With r²SCAN, we obtain for C interstitial at the asymmetric Σ75 (3 -4 0)/(2 -11 10) grain boundary in bcc Mo (52.2°) (site 102 of 140, sorted from most to least stable with an ML potential, 0.67 solute atoms nm⁻²) (remark: not checked against measurements) a segregation energy from its most stable site in bulk Mo (negative if bound) of -0.40 eV.